{"compound": "cubic ZrFeRhTl", "space_group": "F-43m, cubic", "method": "SCAN", "theoretical bandgap [eV]": 0.00}
{"compound": "orthorhombic MnCo5Tl6", "space_group": "Cmmm, orthorhombic", "method": "optPBE-vdW", "theoretical bandgap [eV]": 0.00}
{"compound": "α-Ga2O3", "space_group": "R-3c", "system": "-2.4% biaxial strain in the (10-10) plane", "method": "DFT-r2SCAN", "theoretical bandgap [eV]": 3.69, "lab value": "unstrained Ga2O3 (α, corundum, R-3c): band gap 5.1 eV"}
{"compound": "triclinic C6H4F8N2O6", "space_group": "P-1, triclinic", "system": "-1% [100] uniaxial strain", "method": "HSE06+D3", "theoretical bandgap [eV]": 6.36}
{"compound": "Ru7Pt", "space_group": "Fmm2", "system": "-1% uniaxial strain along [010]", "method": "DFT-PBEsol", "theoretical bandgap [eV]": 0.00}
{"compound": "SnGeBi4Se8", "system": "sheet", "method": "HSE06+D3(BJ)", "theoretical bandgap [eV]": 0.26}
{"compound": "tetragonal MgLi2SiTe4", "space_group": "I-42m, tetragonal", "method": "DFT (LDA)", "theoretical bandgap [eV]": 1.37}
{"compound": "hexagonal Ni7Sn", "space_group": "P-6m2, hexagonal", "system": "(0001) in-plane biaxial strain of -3.6%", "method": "PBEsol+SOC", "theoretical bandgap [eV]": 0.00}
{"compound": "orthorhombic ordered RbTa0.5Nb0.5O3", "space_group": "Imm2, orthorhombic", "system": "applied [010]–[100] shear of +3.38%", "method": "DFT-PBEsol", "theoretical bandgap [eV]": 2.05}
{"compound": "orthorhombic HfTa2Co3Zn6", "space_group": "Cmm2, orthorhombic", "method": "DFT-HSE06", "theoretical bandgap [eV]": 0.00}
{"compound": "trigonal MnRe2O8", "space_group": "P-3m1, trigonal", "system": "(0001)-plane biaxial strain: +1.5%, cell clamped out of plane", "method": "DFT-HSE06", "remark": "not the ground state", "theoretical bandgap [eV]": 3.67}
{"compound": "rhombohedral ordered Mg1.5Zn0.5VO4", "space_group": "R-3m, rhombohedral", "method": "DFT-HSE06", "theoretical bandgap [eV]": 0.00}
{"compound": "antiperovskite Ca3SnO", "space_group": "Pm-3m, cubic", "system": "(110)-plane biaxial strain: +1.5%, cell clamped out of plane", "method": "DFT-HSE06", "theoretical bandgap [eV]": 0.45}
{"compound": "Hf2SSeTe2", "space_group": "Pmm2", "system": "at 2 GPa", "method": "HSEsol", "theoretical bandgap [eV]": 0.00}
{"compound": "PtSnSe3", "space_group": "C2/m", "system": "+5.4% shear strain between [100] and [010]", "method": "DFT-HSE06", "theoretical bandgap [eV]": 1.56}
{"compound": "orthorhombic Xe", "space_group": "Fmmm, orthorhombic", "method": "HSE06+D3", "theoretical bandgap [eV]": 7.31, "lab value": "Xe (solid): band gap 9.28 eV (Wannier exciton series limit, exciton absorption spectra)"}
{"compound": "orthorhombic RhNiCuAl", "space_group": "Pmmm, orthorhombic", "method": "DFT-HSE06", "theoretical bandgap [eV]": 0.00}
{"compound": "rutile NbO2", "space_group": "P42/mnm", "method": "optB86b-vdW", "theoretical bandgap [eV]": 0.00, "lab value": "NbO2 (I41/a): band gap 0.88 eV"}
{"compound": "hexagonal Sc2SnO", "space_group": "P6_3/mmc, hexagonal", "method": "OFR2", "theoretical bandgap [eV]": 0.00}
{"compound": "monoclinic Mg2Pb5S5Se2", "space_group": "Cm, monoclinic", "method": "DD-r2SCANH", "theoretical bandgap [eV]": 1.19}
{"compound": "tetragonal V5RhGa2", "space_group": "P-4m2, tetragonal", "method": "DFT (LDA)", "theoretical bandgap [eV]": 0.00}
{"compound": "tetragonal Ni3P", "space_group": "I-4, tetragonal", "system": "+2.4% uniaxial deformation along [001], cell otherwise fixed", "method": "DFT-r2SCAN", "theoretical bandgap [eV]": 0.00, "lab value": "unstrained Ni3P (I-4): band gap 0 eV (a metal, no gap)"}
{"compound": "MgCdZn4O6", "space_group": "P3", "system": "+1.5% biaxial strain in the (0001) plane", "method": "evGW@r2SCAN", "theoretical bandgap [eV]": 3.28}
{"compound": "CaAs", "space_group": "P-62m", "system": "+0.5% uniaxial strain along [0001]", "method": "mBEEF", "theoretical bandgap [eV]": 0.26}
{"compound": "tetragonal NbRu2Al3", "space_group": "P4/mmm, tetragonal", "method": "DFT (LDA)", "theoretical bandgap [eV]": 0.00}
{"compound": "triclinic C8H8OSe2", "space_group": "P-1, triclinic", "system": "under an applied pressure of 2 GPa", "method": "DD-r2SCANH", "theoretical bandgap [eV]": 3.22}
{"compound": "monoclinic C4H6Se", "space_group": "C2/c, monoclinic", "method": "HSE06+D3(BJ)", "theoretical bandgap [eV]": 2.65}
{"compound": "monoclinic LaAg5Se4", "space_group": "C2/m, monoclinic", "system": "constrained to the LaAg5S4 lattice", "method": "DFT-HSE06", "theoretical bandgap [eV]": 0.74}
{"compound": "cubic Bi6In2N", "space_group": "Fm-3m, cubic", "method": "LDA (VWN)", "theoretical bandgap [eV]": 0.00}
{"compound": "tetragonal Y2PdAu3Ga4", "space_group": "P-4m2, tetragonal", "system": "constrained to the Y2PdCu3Ga4 lattice", "method": "DFT (LDA)", "theoretical bandgap [eV]": 0.00}
{"compound": "Cs2PtTe2", "space_group": "Immm", "method": "DFT (LDA)", "theoretical bandgap [eV]": 0.79}
{"compound": "tetragonal TiAg2Pt", "space_group": "P4/mmm, tetragonal", "method": "DFT-PBEsol", "theoretical bandgap [eV]": 0.00}